Computed values

Q: What does rev-vdW-DF2 give for the ring-opening step cyclo[CCCCH(O)CHCH]* -> CCHCHCH(O)CC* on the Mo(321) surface (remark: not checked against measurements)?
A: The reaction energy with each species adsorbed separately is -0.53 eV.

Q: What does optB88-vdW//rev-vdW-DF2 give for the decomposition of chemisorbed or physisorbed CH3C(CH2)NH to surface-bound CH3C(CH2)N and H on Ni/Si-terminated NiSi(111) (remark: not checked against measurements)?
A: The reaction energy with each species adsorbed separately is -0.12 eV.

Task: estimate the PBE0-D3(BJ) on r²SCAN+rVV10 geometries result for the reaction Si-O + H2O → Si-OH + H-O of one molecule with one Si-O bond in H-containing amorphous SiOCN (11 at.% H, simulated as Si40O40N18C10H14) (for one 1.65 Å Si–O bond selected for low transition-state energy, attacked Si coordinated by 2 O and 2 N, leaving O by 2 Si, Si–O–Si angle 134°) (remark: the same calculation in r2SCAN+rVV10 missed its lab check on reaction energies; the glass is a bond-switching model).
Answer: energy of reaction from the separated gas molecule and glass, negative when energetically favored -0.83 eV

Task: estimate the optB88-vdW//rev-vdW-DF2 result for the reaction Ru(cyclo[C(CH(CH2)(CH3))CHCHC(CH3)CHCH])* → Ru* + cyclo[C(CH(CH2)(CH3))CHCHC(CH3)CHCH]* on Ru(10-15) (remark: this method puts whole depositions too far uphill).
Answer: reaction energy with each species adsorbed separately 0.18 eV

Task: estimate the rev-vdW-DF2//r²SCAN+rVV10 result for the reaction MoF6 → MoF5* + F* on bare TiN(100) surface (1.16 nm² supercell) (remark: not checked against measurements; the path was followed in a higher electronic state).
Answer: energy of the adsorbed products relative to the separated reactants -5.76 eV

Task: estimate the HSE06-D3(BJ)//r²SCAN+rVV10 result for the reaction O-H* + Hf(NMe2)4 → O-Hf(NMe2)3* + HNMe2 (Hf(NMe2)4 = tetrakis(dimethylamido)hafnium) at a full inhibitor layer of hexamethyldisilazane (bound by SiMe3(NHSiMe3) + H* → SiC3H9* + SiC3H11N; 2.5 per nm²), less one molecule per cell, on amorphous HfO2 surface with an OH density of 6.7 nm⁻² (1.19 nm² supercell) (remark: not checked against measurements; one patch of a glass that a learned potential made).
Answer: energy of the adsorbed products relative to the separated reactants -1.59 eV

Task: estimate the rev-vdW-DF2//r²SCAN+rVV10 result for the reaction [C4H8O]H* + Hf(NMe2)4 → [C4H8O]Hf(NMe2)3* + HNMe2 (Hf(NMe2)4 = tetrakis(dimethylamido)hafnium) at a full inhibitor layer of butanal (bound by butanal + H* → C4H9O*; 3.0 per nm²), less one molecule per cell, on hydroxylated monoclinic ZrO2(-111), with 4.5 bridging OH per nm² (1.33 nm² cell) (remark: not checked against measurements; the separated products may be too high).
Answer: reaction energy including product desorption, relative to the separated reactants -0.96 eV

Task: estimate the r²SCAN+rVV10//rev-vdW-DF2 result for the elementary step Al(CH3)F* + * → AlF* + CH3* on Al-terminated Al3Ta(110) (remark: this method puts whole depositions too far uphill).
Answer: reaction energy with each species adsorbed separately 1.04 eV

Task: estimate the r²SCAN+rVV10 result for the reaction Ru(tmm)(CO)3 → Ru(tmm)(CO)2* + CO (Ru(tmm)(CO)3 = tricarbonyl(trimethylenemethane)ruthenium) at a full inhibitor layer of (dimethylamino)trimethylsilane (bound by SiMe3(NMe2) + H* → SiC3H9* + C2H7N; 2.0 per nm²) on β-Si3N4(0001) with 6.0 OH/nm² and 6.0 NH/nm² (1.50 nm² supercell) (remark: not checked against measurements; the slab has a lower form).
Answer: energy of the adsorbed products relative to the separated reactants 2.08 eV and reaction energy including product desorption, relative to the separated reactants 2.08 eV

Task: estimate the HSE06-D3(BJ)//r²SCAN+rVV10 with a ωB97M-V cluster correction result for the reaction O-SiH2I* + NH2 → O-SiHI* + NH3 (hydrogen abstraction by a radical; following O-H* + SiH2I2 → O-SiH2I* + HI; the grafted Si is bonded to one O of the surface) on low-cristobalite SiO2(101) carrying 4.9 single (Q³) SiOH groups per 100 Å² (1.63 nm² supercell) (remark: not checked against measurements).
Answer: energy of reaction ΔE_r (reactants and products both separated) -0.87 eV, relative energy of the adsorbed product state before desorption (separated reactants = 0) -1.52 eV and ΔE for desorption of the volatile product 0.65 eV

Q: What does optB88-vdW//rev-vdW-DF2 give for the reaction Co(CO)2(NO)* → Co(CO)(NO)* + CO* on Al/Co-terminated CoAl(110) (remark: this method puts whole depositions too far uphill)?
A: The reaction energy with each species adsorbed separately is -0.35 eV.

Q: What does optB88-vdW//rev-vdW-DF2 give for the transfer of one hydrogen atom from adsorbed Mo(NH2)F to the Mo/N-terminated β-Mo2N(001) surface to leave adsorbed Mo(NH)F (remark: this method puts whole depositions too far uphill)?
A: The reaction energy with each species adsorbed separately is -0.11 eV.

Task: estimate the RPBE//r²SCAN+rVV10 result for the reaction Cl* + H* → HCl(g) (recombinative desorption) with one atom from each of two neighbouring top atoms that aren't dimerised (SiH-Cl and SiH-H) on otherwise H-covered Si(001)-2×1 under −1.5% in-plane strain (2.29 nm² surface cell) (remark: not checked against measurements).
Answer: reaction energy with products at infinite separation 0.36 eV, pre-desorption reaction energy (to adsorbed products) 0.44 eV and energy cost of desorbing the gaseous product from the surface -0.07 eV

Q: What does RPBE//rev-vdW-DF2 give for the reaction CCHCH(O)CHC* → CCHCHO* + CHC* on Ir(111) (remark: not checked against measurements)?
A: The reaction energy with each species adsorbed separately is -0.01 eV.

Task: estimate the r²SCAN+rVV10//rev-vdW-DF2 result for CF2C(O)CC(CF)O* → CF2C(O)CCO* + CF* on Cu(111) (remark: not checked against measurements).
Answer: reaction energy with each species adsorbed separately 0.10 eV

Task: estimate the optB88-vdW//rev-vdW-DF2 result for *SiClF3 → *SiClF2 + *F on CoSi2(111) (Si-terminated) (remark: not checked against measurements).
Answer: reaction energy with each species adsorbed separately -0.41 eV

Q: What does optB88-vdW//rev-vdW-DF2 give for the reaction AlH(iPr-amd)* → Al(iPr-amd)* + H* on Co(0001) (iPr-amd: N,N'-diisopropylacetamidinate) (remark: this method puts whole depositions too far uphill)?
A: The reaction energy with each species adsorbed separately is -1.34 eV.

Task: estimate the RPBE//rev-vdW-DF2 result for *AlH(CH3)Cl → *AlH(CH3) + *Cl on Al3Ti(110) (Al-terminated) (remark: this method puts whole depositions too far uphill).
Answer: reaction energy with each species adsorbed separately 0.15 eV

Q: What does rev-vdW-DF2 give for the decomposition of chemisorbed or physisorbed CHNH2 to surface-bound CHNH and H on Al/Ni-terminated NiAl(110) (remark: not checked against measurements)?
A: The reaction energy with each species adsorbed separately is -0.26 eV.

Task: estimate the optB88-vdW//rev-vdW-DF2 result for the reaction Al(acac)Cl2* → AlCl2* + acac* on Al/Ir-terminated IrAl(110) (acac: acetylacetonate) (remark: this method puts whole depositions too far uphill).
Answer: reaction energy with each species adsorbed separately 0.58 eV

Q: What does RPBE//rev-vdW-DF2 give for CH2CO* → CH2* + CO* on Rh(111) (remark: not checked against measurements)?
A: The reaction energy with each species adsorbed separately is -0.82 eV.

Q: What does RPBE//r²SCAN+rVV10 give for the etch step *TaOF2 + *F → TaOF3(g) (the Ta is an adatom, and takes F from the terrace) on Ta(110) with 3.3 F per nm² on its terrace (1.23 nm² cell) (remark: not checked against measurements; its electronic state is in doubt)?
A: The ΔE_rxn (to separated products) is 1.94 eV, the energy change of the surface reaction up to the adsorbed products, without desorption is 0.49 eV and the E_rxn to the adsorbed product (lowest-energy configuration found) is 0.13 eV.

Q: What does optB88-vdW//r²SCAN+rVV10 give for the reaction O-H* + ZnEt2 → O-ZnEt* + C2H6 (ZnEt2 = diethylzinc) on amorphous Al2O3 surface with an OH density of 7.2 nm⁻² (1.11 nm² supercell) (remark: not checked against measurements; one patch of a glass that a learned potential made; the slab has a lower form)?
A: The energy of the adsorbed products relative to the separated reactants is -2.27 eV, the reaction energy including product desorption, relative to the separated reactants is -1.94 eV and the reaction energy for desorption of the gaseous product is 0.34 eV.

Task: estimate the PBE0-D3(BJ) on r²SCAN+rVV10 geometries result for the reaction B-C + HF → B-F + H-C of one molecule with one B-C bond in H-containing amorphous SiBCN (8 at.% H, simulated as Si28B24N54C8H10) (lowest of all such bonds tested) (remark: the same calculation in r2SCAN+rVV10 missed its lab check on reaction energies; the glass is a bond-switching model; this glass's gap and easiest reactions may be those of defects).
Answer: energy of reaction from the separated gas molecule and glass, negative when energetically favored -2.26 eV